First-principles data

r2SCAN run on La2Pt3InSn4 (P-4m2) finished: absorptive part of the interband relative permittivity at 3 eV = 13, absorptive part of the interband relative permittivity at 5 eV = 7.9
r2SCAN run on ZrNi6In (P4/mmm) finished: absorptive part of the interband relative permittivity at 0.5 eV = 38, absorptive part of the interband relative permittivity at 0.75 eV = 46, absorptive part of the interband relative permittivity at 1 eV = 51, absorptive part of the interband relative permittivity at 1.25 eV = 49, absorptive part of the interband relative permittivity at 1.5 eV = 45, absorptive part of the interband relative permittivity at 2 eV = 26
r2SCAN run on Pd2Ag3Au (P-3m1) finished: absorptive part of the interband relative permittivity at 0.5 eV = 51, absorptive part of the interband relative permittivity at 0.75 eV = 30, absorptive part of the interband relative permittivity at 1 eV = 24, absorptive part of the interband relative permittivity at 1.25 eV = 22, absorptive part of the interband relative permittivity at 1.5 eV = 18, absorptive part of the interband relative permittivity at 2 eV = 15
r2SCAN run on TiMo2CoP4 (P-3m1) finished: absorptive part of the interband relative permittivity at 3 eV = 14, absorptive part of the interband relative permittivity at 5 eV = 11
r2SCAN run on Ti3TaIr2 (P4/mmm) finished: absorptive part of the interband relative permittivity at 0.5 eV = 74, absorptive part of the interband relative permittivity at 0.75 eV = 51, absorptive part of the interband relative permittivity at 1 eV = 46, absorptive part of the interband relative permittivity at 1.25 eV = 37, absorptive part of the interband relative permittivity at 1.5 eV = 27, absorptive part of the interband relative permittivity at 2 eV = 20
r2SCAN run on Ag2Br2F (Pnma) finished: absorptive part of the interband relative permittivity at 0.5 eV = 47, absorptive part of the interband relative permittivity at 0.75 eV = 19, absorptive part of the interband relative permittivity at 1 eV = 6.5, absorptive part of the interband relative permittivity at 1.25 eV = 4.1, absorptive part of the interband relative permittivity at 1.5 eV = 2.4, absorptive part of the interband relative permittivity at 2 eV = 1.3
r2SCAN run on Ca2Au5Ga2 (P4/mmm) finished: absorptive part of the interband relative permittivity at 0.5 eV = 73, absorptive part of the interband relative permittivity at 0.75 eV = 61, absorptive part of the interband relative permittivity at 1 eV = 34, absorptive part of the interband relative permittivity at 1.25 eV = 27, absorptive part of the interband relative permittivity at 1.5 eV = 21, absorptive part of the interband relative permittivity at 2 eV = 13
r2SCAN run on NiRh2 (P4/nmm) finished: absorptive part of the interband relative permittivity at 0.5 eV = 191, absorptive part of the interband relative permittivity at 0.75 eV = 100, absorptive part of the interband relative permittivity at 1 eV = 70, absorptive part of the interband relative permittivity at 1.25 eV = 60, absorptive part of the interband relative permittivity at 1.5 eV = 47, absorptive part of the interband relative permittivity at 2 eV = 27
r2SCAN run on Hf4Pd15In (P4/mmm) finished: absorptive part of the interband relative permittivity at 3 eV = 22, absorptive part of the interband relative permittivity at 5 eV = 8.0
r2SCAN run on Ca3Zr2TaN6 (C2/m) finished: absorptive part of the interband relative permittivity at 0.5 eV = 2.6, absorptive part of the interband relative permittivity at 0.75 eV = 0.86, absorptive part of the interband relative permittivity at 1 eV = 0.43, absorptive part of the interband relative permittivity at 1.25 eV = 0.21, absorptive part of the interband relative permittivity at 1.5 eV = 0.09, absorptive part of the interband relative permittivity at 2 eV = 0.10
r2SCAN run on ScPtSi (P-6m2) finished: absorptive part of the interband relative permittivity at 0.5 eV = 27, absorptive part of the interband relative permittivity at 0.75 eV = 17, absorptive part of the interband relative permittivity at 1 eV = 17, absorptive part of the interband relative permittivity at 1.25 eV = 18, absorptive part of the interband relative permittivity at 1.5 eV = 17, absorptive part of the interband relative permittivity at 2 eV = 11
r2SCAN run on MoCrIr2 (P4/mmm) finished: absorptive part of the interband relative permittivity at 3 eV = 31, absorptive part of the interband relative permittivity at 5 eV = 10
r2SCAN run on lithium superoxide (LiO2) (Immm) finished: absorptive part of the interband relative permittivity at 0.5 eV = 1.4, absorptive part of the interband relative permittivity at 0.75 eV = 0.46, absorptive part of the interband relative permittivity at 1 eV = 6.5, absorptive part of the interband relative permittivity at 1.25 eV = 9.8, absorptive part of the interband relative permittivity at 1.5 eV = 4.3, absorptive part of the interband relative permittivity at 2 eV = 1.9
r2SCAN run on CrNi6Ga (P4/mmm) finished: absorptive part of the interband relative permittivity at 0.5 eV = 49, absorptive part of the interband relative permittivity at 0.75 eV = 59, absorptive part of the interband relative permittivity at 1 eV = 69, absorptive part of the interband relative permittivity at 1.25 eV = 58, absorptive part of the interband relative permittivity at 1.5 eV = 44, absorptive part of the interband relative permittivity at 2 eV = 31
r2SCAN run on TiPt12Sn3 (P4/mmm) finished: absorptive part of the interband relative permittivity at 0.5 eV = 22, absorptive part of the interband relative permittivity at 0.75 eV = 23, absorptive part of the interband relative permittivity at 1 eV = 31, absorptive part of the interband relative permittivity at 1.25 eV = 30, absorptive part of the interband relative permittivity at 1.5 eV = 32, absorptive part of the interband relative permittivity at 2 eV = 38
r2SCAN+rVV10 run on Cs2Ag2Cl5 (P4/mmm) finished: absorptive part of the interband relative permittivity at 0.5 eV = 4.0, absorptive part of the interband relative permittivity at 0.75 eV = 2.7, absorptive part of the interband relative permittivity at 1 eV = 0.45, absorptive part of the interband relative permittivity at 1.25 eV = 0.25, absorptive part of the interband relative permittivity at 1.5 eV = 0.47, absorptive part of the interband relative permittivity at 2 eV = 0.86
r2SCAN run on MnFeN2 (R3m) finished: absorptive part of the interband relative permittivity at 3 eV = 11, absorptive part of the interband relative permittivity at 5 eV = 6.0
r2SCAN run on BaAg6Zn2 (P4/mmm) finished: absorptive part of the interband relative permittivity at 3 eV = 2.3, absorptive part of the interband relative permittivity at 5 eV = 3.8
r2SCAN run on YScPt4Ga2 (P-6m2) finished: absorptive part of the interband relative permittivity at 0.5 eV = 85, absorptive part of the interband relative permittivity at 0.75 eV = 42, absorptive part of the interband relative permittivity at 1 eV = 29, absorptive part of the interband relative permittivity at 1.25 eV = 20, absorptive part of the interband relative permittivity at 1.5 eV = 14, absorptive part of the interband relative permittivity at 2 eV = 13
r2SCAN run on Sc4Cu3Ga16 (P4/mmm) finished: absorptive part of the interband relative permittivity at 3 eV = 17, absorptive part of the interband relative permittivity at 5 eV = 8.3
r2SCAN run on ScNb5 (Cmmm) finished: absorptive part of the interband relative permittivity at 0.5 eV = 144, absorptive part of the interband relative permittivity at 0.75 eV = 87, absorptive part of the interband relative permittivity at 1 eV = 57, absorptive part of the interband relative permittivity at 1.25 eV = 41, absorptive part of the interband relative permittivity at 1.5 eV = 24, absorptive part of the interband relative permittivity at 2 eV = 15
r2SCAN run on Zn2Ga5Sn (Immm) finished: absorptive part of the interband relative permittivity at 0.5 eV = 215, absorptive part of the interband relative permittivity at 0.75 eV = 143, absorptive part of the interband relative permittivity at 1 eV = 101, absorptive part of the interband relative permittivity at 1.25 eV = 73, absorptive part of the interband relative permittivity at 1.5 eV = 56, absorptive part of the interband relative permittivity at 2 eV = 28
r2SCAN run on ScHf3S6 (C2/m) finished: absorptive part of the interband relative permittivity at 0.5 eV = 5.3, absorptive part of the interband relative permittivity at 0.75 eV = 1.5, absorptive part of the interband relative permittivity at 1 eV = 4.9, absorptive part of the interband relative permittivity at 1.25 eV = 16, absorptive part of the interband relative permittivity at 1.5 eV = 7.9, absorptive part of the interband relative permittivity at 2 eV = 2.3
r2SCAN run on Ag8Zn4In (C2/m) finished: absorptive part of the interband relative permittivity at 3 eV = 6.4, absorptive part of the interband relative permittivity at 5 eV = 3.2
r2SCAN run on TaRhAl2 (P4/mmm) finished: absorptive part of the interband relative permittivity at 3 eV = 12, absorptive part of the interband relative permittivity at 5 eV = 7.7
r2SCAN run on Ti2PSe (R3m) finished: absorptive part of the interband relative permittivity at 3 eV = 10, absorptive part of the interband relative permittivity at 5 eV = 7.3
r2SCAN run on bixbyite-type diuranium trinitride finished: absorptive part of the interband relative permittivity at 0.5 eV = 16, absorptive part of the interband relative permittivity at 0.75 eV = 14, absorptive part of the interband relative permittivity at 1 eV = 9.7, absorptive part of the interband relative permittivity at 1.25 eV = 6.3, absorptive part of the interband relative permittivity at 1.5 eV = 4.2, absorptive part of the interband relative permittivity at 2 eV = 2.0
r2SCAN run on Ta3Mn4Ga (P4/mmm) finished: absorptive part of the interband relative permittivity at 3 eV = 21, absorptive part of the interband relative permittivity at 5 eV = 13
r2SCAN run on Y6C2SeS3 (C2/m) finished: absorptive part of the interband relative permittivity at 3 eV = 4.6, absorptive part of the interband relative permittivity at 5 eV = 6.7
r2SCAN run on Ta2Rh2Pt (C2/m) finished: absorptive part of the interband relative permittivity at 3 eV = 22, absorptive part of the interband relative permittivity at 5 eV = 12
r2SCAN run on Pd8PtAl2 (C2/m) finished: absorptive part of the interband relative permittivity at 0.5 eV = 95, absorptive part of the interband relative permittivity at 0.75 eV = 71, absorptive part of the interband relative permittivity at 1 eV = 53, absorptive part of the interband relative permittivity at 1.25 eV = 45, absorptive part of the interband relative permittivity at 1.5 eV = 35, absorptive part of the interband relative permittivity at 2 eV = 22
r2SCAN run on Mg2TiRh4Ge (P4/mmm) finished: absorptive part of the interband relative permittivity at 3 eV = 18, absorptive part of the interband relative permittivity at 5 eV = 9.3